Calculated properties

compound  symmetry  system  experiment  functional  remark  result
(010) BaSeS surface  Cc, no. 9  thickness t = 9.8 Å  -  HSE06@PBE  -  theoretical E_gap 2.2 eV
FeNi2  I4/mmm  -  -  PET-OMat-S (machine-learned potential)  without LO-TO splitting  ω_max(Γ) 281 cm^-1
Hg2MgZn3Se6  P1, no. 1  -  -  RPBE  -  average electron effective mass 0.07 m₀
ZrSeS  -  free-standing 2D crystal  -  LDA  -  valence band maximum below the vacuum level 6.1 eV
AuInSn2  -  (110)-oriented film, approximately 7 Å thick, indexed in the unit cell of the ordered structure  -  PBE  -  vacuum work function 4.1 eV
(010) TiPdSi2 surface  P21/m, no. 11  thickness t = 5.3 Å  -  WC  -  average DOS within approximately ±0.2 eV of the Fermi level 0.673 states/eV per atom
Ni3Cd2Sn2  C2/m  -  -  PBE  -  E_f -0.1 eV per atom
(111) fluorite-type cobalt disilicide surface  Fm-3m, no. 225  thickness t = 12.3 Å  -  PBEsol  -  γ_surf 1.7 J/m2
BaPbTi2O6  Imm2, no. 44  neutral vacant Ti site, 30-atom simulation cell, with respect to the elemental phases  -  PBE  -  formation energy 12.3 eV
(11-20) Ga3As2Sb surface  P3m1, no. 156  thickness t = 6.2 Å  -  PBEsol  -  electron affinity (EA) 4.8 eV
(001) orthorhombic-I hafnium oxide surface  -  thickness t = 5.0 Å  HfO2 (phase not stated): electron affinity 2.7 eV  PBE  -  electron affinity (EA) 4.0 eV
(100) Mn2Fe2Co surface  C2/m, no. 12  thickness t = 17.2 Å  -  RPBE  -  magnetic moment per atom 2.0 μ_B/atom
Hf2GeSiO8  I-4, no. 82  -  -  HSE06@PBE  -  theoretical E_gap 6.4 eV
HfWN2  P-6m2  -  -  PET-OMAD-S (machine-learned potential)  without LO-TO splitting  ω_max(Γ) 587 cm^-1
Pt2S2SeTe  Pm, no. 6  -  -  optB88-vdW  -  average DOS within approximately ±0.4 eV of the Fermi level 0.259 states/eV per atom
In3GaAl3As7  Cm, no. 8  Ge substituting for As (site 3 of 7), 1/21 substitution  -  LDA  doubtful: it includes the strain energy of another functional's geometry  substitution energy E_sub 1.2 eV
TiSnS3Se  P3m1  Bi substituting for Se, 1 in 4  -  r2SCAN+D3(BJ)  -  a 3.572 angstrom; cell parameter along the c axis 12.25 angstrom; mean distance between the dopant and its 3 nearest neighbours 2.973 angstrom; atomic volume change ΔΩ/Ω0 2.373 %
MoSSe  P-3m1, no. 164  free-standing 2D crystal, layer count 2  -  PBE+D3(BJ)  -  energy of cleavage 0.6 J/m2
(001) Ta2NbGe6 surface  C222, no. 21  thickness t = 6.8 Å  -  PBE  -  average nearest-neighbor distance 2.658 angstrom; distance between the top and bottom atomic planes of the slab 4.899 angstrom; closest atom–atom distance 2.588 angstrom
Pb2ZrTiO6 (PZT 50/50)  P4/mmm, no. 123  -  -  LDA  doubtful: it includes the strain energy of another functional's geometry  E_f -2.7 eV per atom
Pt3NiAl6  P3m1, no. 156  -  -  PBE  -  average DOS within approximately ±0.4 eV of the Fermi level 0.214 states/eV per atom
SnGeTe2  Pmn21, no. 31  -  -  rev-vdW-DF2  -  volume per atom 30 Å^3/atom
VCrO2Cl2  -  free-standing 2D crystal  -  PBEsol  doubtful  vacuum work function 5.2 eV
Mo3CP2  R32, no. 155  Ta substituting for Mo, 8.33% Ta substitution  -  PBEsol  -  a 5.424 angstrom; cell parameter along the c axis 9.150 angstrom; mean distance between the dopant and its 6 nearest neighbours 2.397 angstrom; atomic volume change ΔΩ/Ω0 0.830 %
Gd8O8SeS3  P-3m1, no. 164  -  -  SevenNet-l3i5 (machine-learned potential)  -  volume per atom 18 Å^3/atom
NaLi7HfO6  P1, no. 1  -  -  PBEsol  -  E_f -2.2 eV per atom
Bi4Sb4Se3STe8  -  free-standing 2D crystal  -  PBE  doubtful  electron affinity (EA) 3.2 eV
BaSrZr2O6  Fm-3m, no. 225  -  -  MACE-MPA-0 (machine-learned potential)  doubtful: the cell and its end members may not have kept one structure  formation energy referenced to the Pm-3m phases of BaZrO3 and SrZrO3 2.072 meV/atom
Al7InP3As2Sb3  Pm, no. 6  -  -  r2SCAN  -  E_f -0.4 eV per atom
Hf3Si3P8  Imm2, no. 44  Zr substituting for Hf (site 1 of 2), 1/6 substitution  -  LDA  -  a 7.076 angstrom; unit cell dimension b 7.511 angstrom; cell parameter along the c axis 10.04 angstrom; mean distance between the dopant and its 6 nearest neighbours 2.599 angstrom; atomic volume change ΔΩ/Ω0 0.294 %
Ta4SeS  P4mm, no. 99  Te substituting for S, 1/4 substitution  -  PET-OMAD-S (machine-learned potential)  -  substitution energy E_sub 1.3 eV
Sc3AlInN5  Cmcm, no. 63  -  -  mBJ  -  theoretical E_gap 1.3 eV